DFT results

When N2O* → N2* + O* on Cp-precovered Rh(111) (1.9 Cp/nm²) (slab area 1.57 × 10⁻¹⁴ cm² per cell) is calculated with harmonic transition-state theory on rev-vdW-DF2 (remark: this method missed its lab check on clean surfaces' barriers), the log10 of the forward rate constant in s⁻¹ (200 °C) is 12.5, the log10 of the forward rate constant in s⁻¹ (300 °C) is 12.6, the log10 of the forward rate constant in s⁻¹ (400 °C) is 12.7, the log10 of the backward rate constant in s⁻¹ (300 °C, per site at unit coverages) is -8.5 and the log10 of the reaction probability per collision from the gas (300 °C, if the layer doesn't block it) is 0.0. When solid Ho(C12H19N2)3 (C12H19N2 has SMILES CC(C)N=C(C#CC1CC1)[N-]C(C)C) (ordered model of a disordered molecular solid, P-1 symmetry, primitive-cell Z = 2) is calculated with r2SCAN-D4//rev-vdW-DF2 (remark: the same calculation in rev-vdW-DF2 missed its lab check on differences between like compounds), the static sublimation energy (no vibrations) is 175.7 kJ/mol, the sublimation enthalpy at 298 K (estimated as the static energy minus 2RT) is 170.7 kJ/mol and the D4 dispersion part of the static sublimation energy is 127.5 kJ/mol. When a Zn atom (bonded to 4 O; 3.00 Å from the defect) at an O vacancy (charge 0; the missing O was bonded to 3 Zn; nearest metals Zn at 1.6 Å, Zn at 1.7 Å, Zn at 2.1 Å, Zn at 3.0 Å and Zn at 3.0 Å) in amorphous In-Ga-Zn oxide (In:Ga:Zn = 1:1:4) is calculated with r2SCAN meta-GGA (remark: such values missed their lab check; a learned potential made the glass), the quadrupole coupling C_Q of ⁶⁷Zn is 17.5 MHz and the field-gradient asymmetry η is 0.44. We ran GGA-PBEsol on an NbOI2-type monolayer of NbOI2 (at +4% biaxial strain, uniform polarization reversal at fixed lattice) (remark: not checked against measurements) and found that its switching barrier is 105.78 meV per 8-atom cell. We ran HSE06 hybrid DFT on a complex of a substitutional Hf impurity at the Y site and a substitutional Si impurity at the Y site in cubic yttrium oxide (space group No. 206) (lowest-energy structure taken separately for each charge) (remark: its two charges lie on unlike sites or axes; not checked against measurements) and found that its transition level above valence band (0/-1) is 5.11 eV, its pressure coefficient of the transition level's height above the valence band (0/-1) is 55 meV/GPa and its pressure coefficient of the transition level's depth below the conduction band (0/-1) is -27 meV/GPa. When a substitutional Mo impurity at the Zn site in zinc oxide (charge +2, spin 1, about C3v symmetry, nucleus: Zn with 4 O at 1.92 to 2.13 Å, 3.05 Å from the atom with the most spin, mean of 3 alike) is calculated with PBEsol on HSE06 geometries, the quadrupole coupling eQVzz/h of ⁶⁷Zn is 32.5 MHz and the net spin on the atom (in its Voronoi cell) is 0.012 electrons. When a complex of an Al substitutional and an Al substitutional in cubic diamond (carbon) (charge +1, spin 1/2, about Cs symmetry, nucleus: C with 3 C at 1.50 to 1.51 Å and 1 Al at 1.94 Å, with the most spin) is calculated with r2SCAN on HSE06 geometries, the net spin on the atom (in its Voronoi cell) is 0.285 electrons. We ran HSE06 hybrid DFT on a complex of a Pt substitutional and a Sn substitutional in silicon (lowest-energy structure taken separately for each charge) (remark: the spin is unsure) and found that its transition level above the valence band top at a hydrostatic volume change of -1.5% (+1/0) is 0.340 eV, its transition level above the valence band top at a hydrostatic volume change of +1.5% (+1/0) is 0.364 eV, its transition level above the valence band top at -2% biaxial strain in the (001) plane in the most favourable orientation (+1/0) is 0.092 eV, its transition level above the valence band top at +2% biaxial strain in the (001) plane in the most favourable orientation (+1/0) is 0.138 eV, its transition level above the valence band top at -1% strain under uniaxial stress along [110] in the most favourable orientation (+1/0) is 0.248 eV and its transition level above the valence band top at +1% strain under uniaxial stress along [110] in the most favourable orientation (+1/0) is 0.260 eV. When a Ga atom (bonded to 4 O; to 5 O without the defect; 2.23 Å from the defect) at an O vacancy (charge +2; the missing O was bonded to 1 In and 3 Ga; nearest metals Ga at 2.2 Å, Ga at 2.3 Å, Ga at 2.3 Å, In at 2.7 Å and Ga at 3.0 Å) in a-InGaO (In:Ga = 1:1) is calculated with r2SCAN meta-GGA (remark: not checked against measurements; a learned potential made the glass; without the cell's charged background, about 0.2 eV higher per unit of positive charge; with the core hole its sign may differ), the initial-state Ga 1s binding-energy shift (relative to its element's mean in the defect-free film) is 0.51 eV and the initial-state Ga 1s binding-energy shift (relative to the same atom without the defect) is 0.48 eV. We ran r2SCAN+rVV10//rev-vdW-DF2 on the reaction Ru(cod)(CO)3* → Ru(cod)(CO)2* + CO* on Ru(0001) precovered with 1.3 cod per nm² (1.59 nm² cell, cod: 1,5-cyclooctadiene) (remark: the same calculation in rev-vdW-DF2 missed its lab check on clean surfaces' barriers; an adsorbed state may be short-lived; no saddle, as the path falls straight to the products) and found that its energy of the proposed path's top above the adsorbed reactant is 0.01 eV. When a complex of a Si vacancy and interstitial H in 4H-silicon carbide (at the h site of Si, total magnetic moment 2 μ_B for q = -1 and 1 μ_B for q = -2, metastable configuration for q = -2) is calculated with HISS (remark: the spin is unsure; the carrier changes its orbital on the way; from an extrapolated curve; such barriers missed their lab check, and real ones can be far lower), the classical capture barrier from the configuration-coordinate curves (electron capture at charge -1) is 0.06 eV. We ran r2SCAN + transition-state theory with a kT/h prefactor on an O vacancy near the SiO2/strained-Si0.75Ge0.25(001) interface, strain set by Si (5.7 Å into the amorphous SiO2 from interface 1, total charge 0, reaction: Si-Si + HCl → Si-Cl + H-Si) (remark: one path at one site in one model; an end point may not be fully relaxed; may include a change elsewhere in the stack; more than one step, with one saddle converged; not checked against measurements) and found that its log10 of the zero-point-corrected reverse rate per second (at 125 °C) is -19.5 and its log10 of the zero-point-corrected reverse rate per second (at 400 °C) is -6.1. When a cadmium divacancy in cadmium telluride (charge -2, atom: Te with 3 Cd at 2.77 to 2.80 Å, 2.6 Å from the defect) is calculated with r2SCAN ΔSCF (remark: such values missed their lab check, which had only other elements), the core-level Te 3d binding-energy shift (relative to the perfect crystal) is -1.04 eV, the initial-state part of the Te 3d shift (relative to the perfect crystal) is -1.05 eV and the final-state (screening) part of the Te 3d shift (relative to the perfect crystal) is 0.01 eV. We ran RPBE on r2SCAN geometries on an extra In atom in amorphous NbN (relaxed from the largest voids, mean over sites) (remark: the same calculation in r2SCAN missed its lab check; a learned potential made the glass; other atoms move most in some hops; an estimate, as the glass settled further at some sites; the glass settled further at some sites; single hops understate the barrier to diffusion) and found that its solution energy at the easiest hop's saddle (against bulk In) is 3.82 eV. When interstitial Ir in gallium arsenide (lowest-energy structure taken separately for each charge) is calculated with r2SCAN meta-GGA, the lowest principal value of the elastic dipole (positive if it expands the crystal) (charge -1, Fermi level at the valence band top) is 7.1 eV, the middle principal value of the elastic dipole (positive if it expands the crystal) (charge -1, Fermi level at the valence band top) is 7.5 eV and the highest principal value of the elastic dipole (positive if it expands the crystal) (charge -1, Fermi level at the valence band top) is 10.1 eV. We ran r2SCAN meta-GGA on an O atom (bonded to 3 In; 3.69 Å from the defect) at interstitial H (charge -1; as a hydroxyl; nearest metals Zn at 2.6 Å, In at 2.7 Å, Ga at 2.8 Å, In at 2.9 Å and In at 2.9 Å) in amorphous In-Ga-Zn oxide (In:Ga:Zn = 5:1:6) (remark: not checked against measurements; a learned potential made the glass; it may ionize in a larger cell; metals trap two of the electrons, and in HSE06 such forms are almost never as stable as charge +1; without the cell's charged background, about 0.2 eV higher per unit of positive charge; with the core hole its sign may differ) and found that its initial-state O 1s binding-energy shift (relative to its element's mean in the defect-free film) is -0.07 eV and its initial-state O 1s binding-energy shift (relative to the same atom without the defect) is 0.04 eV. We ran r2SCAN+rVV10 on the ligand transfer F* + SiCl2(CH3)2 → Cl* + SiFCl(CH3)2, which hands Cl to a top Sc atom (originally bonded to 6 F) on ScF3(100) (6-fold coordinated site) (periodic surface cell, 1.62 nm² in area) (remark: other bonds change too) and found that its length of the new Cl-Sc bond in the product is 2.51 Å. We ran optB88-vdW//rev-vdW-DF2 on N2O* → N2* + O* on Mo(110) precovered with 2.7 CH2CHCH2/nm² (slab area 1.12 × 10⁻¹⁴ cm² per cell) (remark: the same calculation in rev-vdW-DF2 missed its lab check on clean surfaces' barriers) and found that its reverse activation barrier from the separately adsorbed products is 3.04 eV and its energy of the transition state relative to the gas-phase reactant is -3.24 eV. When a substitutional Mg impurity at the In site in bixbyite indium oxide (space group No. 206) (In site surrounded by 6 O atoms averaging 2.19 Å away, m_tot(q = 0) = 1 μB, m_tot(q = -1) = 0 μB, q = -1 not in its ground-state configuration) is calculated with HSE06 hybrid DFT (remark: the same atoms are lower as another defect; such barriers missed their lab check, and real ones can be far lower), the classical capture barrier from the configuration-coordinate curves (electron capture at charge 0) is 0.02 eV. We ran r2SCAN meta-GGA on an In atom (bonded to 4 O; 3.62 Å from the defect) at an O vacancy (charge 0; the missing O was bonded to 1 In and 3 Zn; nearest metals Zn at 1.6 Å, In at 1.6 Å, Zn at 2.2 Å, Zn at 2.8 Å and In at 3.3 Å) in amorphous In-Zn oxide (In:Zn = 1:2) (remark: such values missed their lab check, which had only other elements; a learned potential made the glass; it may ionize in a larger cell) and found that its quadrupole coupling C_Q of ¹¹⁵In is -183 MHz and its field-gradient asymmetry η is 0.50. When an In atom (bonded to 1 H at 2.11 Å and 3 As at 2.56 to 2.58 Å; bonded to the added H; 8.0 Å into the In0.5Ga0.5As from the interface) at interstitial H (charge +1; 9.0 Å into the In0.5Ga0.5As from the interface) in a stack of Al2O3/In0.5Ga0.5As(001) stack (As-terminated substrate) is calculated with r2SCAN ΔSCF on HSE06 geometries (remark: atoms' shifts narrowly missed their lab check; one small model of the interface; the alloy is an ordered stand-in), the core-level In 3d binding-energy shift (relative to the mean line inside the In0.5Ga0.5As without the defect) is 0.72 eV. When the band of the rock of CH3 bonded to N (mixed with the umbrella of CH3 bonded to Si; the highest in wavenumber of 4 such; one mode per cell) at the reacting site before the step O-H* + O-SiMe2(NMe2)* → (O)2SiMe2* + HNMe2 (earlier: SiMe2(NMe2)2 binds at O-H and loses NMe2 as HNMe2) on amorphous InGaZnO4 with 6.9 OH per nm² (1.2 nm² cell) is calculated with GGA-PBEsol (remark: such values missed their lab check in r2SCAN+rVV10; one small patch, and a learned potential made the glass), the harmonic wavenumber is 1218 cm-1. We ran r2SCAN meta-GGA on In on P's site at the In core of the 30° Shockley partial in InP (space group F-43m) (Burgers vector 1/6⟨112⟩, line along ⟨110⟩, glide plane (111), core structure: glide set, with its core atoms paired along the line, one defect per 16.7 Å of line) and found that its distance from In to its nearest atom (at the core, charge 0) is 2.67 Å, its Löwdin charge of In (at the core, charge 0) is -0.32 e, its distance of its best site from the core's centre (charge 0) is 2.2 Å and its excess Voronoi volume of its best site in the clean core (charge 0) is 0.0 %. We ran HSE06 on r2SCAN geometries on hexagonal SiC (4H, P6₃mc) with 3.0×10²¹ V atoms/cm³ occupying 6.25% of the Si positions (periodic array of neutral dopants, site beside 4 C (quasi-cubic), at the undoped r2SCAN lattice, no spin-orbit coupling) (remark: not checked against measurements; one dopant per cell can't show mixed charge states) and found that its number of free carriers per dopant in the host's bands is 0.00.